Computed values

Task: estimate the r²SCAN+rVV10 result for a shorted capacitor of wurtzite Al0.75Sc0.25N (0001) between Ti-ended TiB2(0001) electrodes (8 cation planes thick, ordered alloy with zigzag chains of the rarer cation, AlB2-type TiB2 strained to fit the film, abrupt single-domain model, at the interface that the polarization points away from) (remark: not checked against measurements; the electrode is strained by up to 6.8%).
Answer: interfacial Al–Ti contact density (Al in the film, Ti in the electrode) 25.1 per nm², d_min(Al_film–Ti_electrode) 3.15 Å and average length of interfacial contacts between Al atoms of the film and Ti atoms of the electrode 3.16 Å